SevenNet-l3i5 (machine-learned potential) gives FeNi (space group #166) a ΔE relative to P42/mmc of 48.25 meV/atom.